DFT results

Task: estimate the r2SCAN+rVV10 result for Zr-doped t-HfO2 (P42/nmc) at 50% of cation sites, with dopants filling successive neighbouring cation planes perpendicular to the polar-phase b axis (no external stress, supercell composition Hf16Zr16O64).
Answer: average Z*_Born(Zr) 5.39 e, average Z*_Born(Hf) 5.34 e and average Z*_Born(O) -2.68 e

Q: What does r2SCAN+rVV10 give for polar orthorhombic (Pca21) HfO2 with Ba on 6.25% of the cation sites and compensating vacancies on 3.12% of the O sites ((001) film at 0% biaxial strain, one quasi-random Hf30Ba2O62 cell)?
A: The effective coordination number around Ba is 6.7, the average first-shell bond length of Ba is 2.600 Å, the effective coordination number around Hf is 6.5, the average first-shell bond length of Hf is 2.125 Å, the effective coordination number around O is 3.2 and the average first-shell bond length of O is 2.126 Å.

Q: What does HSE06-D3(BJ)//r2SCAN+rVV10 give for the reaction O-H* + TaCl5 → O-TaCl4* + HCl (first ligand exchange) on hydroxylated monoclinic-phase HfO2 (001), bridging OH site density 7.6 per nm² (1.06 nm² supercell) (remark: r2SCAN+rVV10 missed its lab check on barriers; a lower path may exist; other bonds change too)?
A: The ΔE‡_rev (adsorbed products) is 0.80 eV.

Q: What does r2SCAN+rVV10//rev-vdW-DF2 give for Magnéli phase Ti4O7 (remark: not checked against measurements; open d shells are described poorly without a U)?
A: The heat of formation at 298 K from solid titanium and O2 gas at 1 bar, with harmonic phonons is -3.320 eV/atom.

Q: What does ωB97M-V//ωB97X-D3(BJ) give for the gas-phase dissociation AlMe(OH2)⁺ → Al(OH2)⁺ + CH3 (remark: not checked against measurements)?
A: The dissociation energy at 0 K is 1.33 eV.

Task: estimate the optB86b-vdW on r2SCAN geometries result for Co replacing vanadium in V2N (space group P-31m, no. 162).
Answer: magnetic moment on the Co atom 0.0 μ_B

Task: estimate the r2SCAN result for vacancy-compensated Al-doped ZrO2 (monoclinic, P21/c) with 6.25% Al on cation sites and 1.56% vacancies on O sites (stress-free, Zr30Al2O63 SQS supercell, one configuration) (remark: not checked against measurements).
Answer: direction-averaged optical permittivity 4.72

Task: estimate the rev-vdW-DF2 result for the band of the symmetric Si-H stretch of SiH2 bonded to Cl and Si (one mode per cell) at the reacting site after the step SiH2Cl2(g) → SiH2Cl* + Cl* (at an adatom and the nearest rest atom (bare Si and bare Si)) on clean Si(111)-2×2 with adatoms (1.5 nm² surface cell) (remark: not checked against measurements; the product may have lower forms).
Answer: infrared intensity per cell for polarization perpendicular to the surface 7.5 km/mol

Q: What does r2SCAN+rVV10 give for the etch step *MoCl2 + *Cl → MoCl3(g) (the Mo is an adatom, and takes Cl from the terrace) on Cl-covered Mo(110) (3.6 Cl atoms per nm² on the terrace) (1.12 nm² supercell) (remark: other bonds change too)?
A: The Mo-Cl separation at the saddle point (bond formed in the reaction) is 2.92 Å, the length of the shortest of 3 scissile Mo-Cl bonds in the transition-state geometry is 2.61 Å, the length of the longest of 3 scissile Mo-Cl bonds in the transition-state geometry is 4.22 Å and the ν_imag of the transition state (lower bound) is 103 1/cm.

Q: What does PBEsol (partly with r2SCAN force constants) give for zinc-blende GaP (space group F-43m)?
A: The phonon f_max is 11.9 THz, the angle-averaged slow transverse acoustic (STA) wave speed is 3.31 km s⁻¹, the angle-averaged fast transverse acoustic (FTA) wave speed is 3.79 km s⁻¹ and the directionally averaged longitudinal sound velocity is 6.17 km s⁻¹.

Task: estimate the r2SCAN result for a Zn atom (bonded to 4 O; to 5 O without the defect; 2.24 Å from the defect) at an O vacancy (charge 0; the missing O was bonded to 1 In and 3 Zn; nearest metals In at 1.5 Å, Zn at 2.0 Å, Zn at 2.1 Å, Zn at 2.2 Å and Ga at 3.9 Å) in amorphous InGaZnO4 (remark: not checked against measurements; a learned potential made the glass; with the core hole its sign may differ).
Answer: initial-state Zn 1s core-level binding energy shift relative to the Zn average in the defect-free film 0.54 eV and Zn 1s binding energy shift without final-state effects, relative to the same atom in the absence of the defect 0.61 eV

Q: What does scalar-relativistic LDA give for an isolated pair of neutral Rb and Lu atoms (lowest electronic state found, classical scattering by the repulsive part of the potential, by centre-of-mass energy) (remark: not checked against measurements)?
A: The momentum-transport cross section for collisions at 100 eV is 5.06 Å², the momentum-transport cross section for collisions at 300 eV is 3.17 Å², the momentum-transport cross section for collisions at 1000 eV is 1.77 Å² and the momentum-transport cross section for collisions at 3000 eV is 0.987 Å².

Task: estimate the RPBE//rev-vdW-DF2 result for the surface reaction SiFI2(ads) → SiI2(ads) + F(ads) on C49-TiSi2(021) with Si termination (lattice parameters a < c < b) (remark: the surface itself rearranges; only an estimate, as no saddle converged).
Answer: activation energy (E_a) relative to the adsorbed reactant state 0.88 eV

Q: What does RPBE at r2SCAN's lattice give for the complex formed by the H interstitial and Mg replacing Al in α-Al2O3 (charge 0, C1 symmetry, local vibrational mode: the 3rd highest of 3, a bend or wag of H across its bond to O)?
A: The mode frequency (harmonic) is 1023 1/cm.

Task: estimate the harmonic transition-state theory on RPBE//rev-vdW-DF2 result for CoH(PF3)4(a) → Co(PF3)4(a) + H(a) on the Si-terminated (111) face of CoSi2.
Answer: log10 of the reaction probability per incident gas molecule at 300 °C -17.8

Q: What does transition-state theory on optB88-vdW//r2SCAN+rVV10 give for the reaction [C2H5O]* + Hf(OtBu)4 → OtBu* + [C2H5O]Hf(OtBu)3 (Hf(OtBu)4 = tetrakis(tert-butoxo)hafnium) at a full inhibitor layer of ethanol (bound by EtOH → C2H5O* + ½ H2; 5.7 per nm²) on bare Ru(0001) (1.57 nm² cell, gas at 10 Pa) (remark: not checked against measurements; from a constrained structure, not a true saddle; the final products' energy is unknown; with estimated vibrations)?
A: The log10 of the net rate per site in s⁻¹ at 150 °C, ignoring competing reactions is -37.0, the log10 of the net rate per site in s⁻¹ at 250 °C, ignoring competing reactions is -31.0 and the log10 of the net rate per site in s⁻¹ at 350 °C, ignoring competing reactions is -26.8.

Task: estimate the r2SCAN+rVV10 on rescaled rev-vdW-DF2 geometries result for Ni in place of one Rh atom in the top plane of the Rh(100) surface (remark: the same calculation in rev-vdW-DF2 missed its lab check on pure metals; run without spin, though it may be magnetic).
Answer: substitutional formation energy referenced to ferromagnetic solid Ni and to solid Rh 0.08 eV and energy of the impurity at this site relative to the same kind of site 3.7 Å deep (negative means more stable here) -0.23 eV

Q: What does CCSD(T)//ωB97X-D3(BJ) give for gaseous GaMe(OEt) (name: ethoxo(methyl)gallium) (remark: not checked against measurements)?
A: The vertical ionization energy is 7.50 eV, the adiabatic ionization energy (AIE) is 6.44 eV, the vertical electron affinity (VEA) is 1.10 eV, the adiabatic EA is 1.52 eV and the anion vertical detachment energy is 1.82 eV.

Q: What does CCSD(T)//ωB97X-D3(BJ) give for the process TeCl(g) + e⁻ → Te(g) + Cl⁺(g) + 2e⁻ (remark: not checked against measurements)?
A: The thermochemical threshold at 0 K is 15.46 eV.

Task: estimate the r2SCAN result for Te replacing O in quartz (SiO2) (space group P3221, no. 154) (net magnetization 2 μB (q = +2), 1 μB (q = +1), metastable geometry for q = +1) (remark: such energies were too low in their lab check).
Answer: vertical emission energy for recombination of a conduction band electron with the defect in charge state +2 4.01 eV and vertical optical ionization energy, hole to the valence band, initial charge state +2 2.59 eV

Q: What does scalar-relativistic r2SCAN give for an isolated pair of neutral Al and Ga atoms (lowest electronic state found, classical scattering by the repulsive part of the potential, by centre-of-mass energy) (remark: not checked against measurements)?
A: The momentum-transport cross section for collisions at 100 eV is 3.02 Å², the momentum-transport cross section for collisions at 300 eV is 1.78 Å², the momentum-transport cross section for collisions at 1000 eV is 0.883 Å² and the momentum-transport cross section for collisions at 3000 eV is 0.407 Å².

Q: What does r2SCAN with HSE06 band edges give for a substitutional F impurity in C (space group Fd-3m, no. 227) (remark: the host's gap may be too narrow)?
A: The (-/0) thermodynamic transition level above the valence band edge is 3.63 eV and the (-/0) thermodynamic transition level below the conduction band edge is 1.67 eV.

Q: What does BEEF-vdW on rev-vdW-DF2 geometries give for an ordered monolayer of the sulfonic acid C4H10O3S (R-SO3H → RSO3* + ½ H2, R = butyl) on pristine (0001) facet of Co (3.17 molecules/nm², 1 per cell) (remark: not checked against measurements)?
A: The average reaction energy per adsorbate (uncoated surface and gas as reference, negative = favourable) is -1.07 eV and the Φ_bare is 5.14 eV.

Task: estimate the r2SCAN-D4//ωB97X-D3(BJ) result for the CrCl + Cl⁺ + 2e⁻ channel in the electron ionization of gas-phase CrCl2 (remark: not checked against measurements).
Answer: thermochemical threshold at 0 K 16.85 eV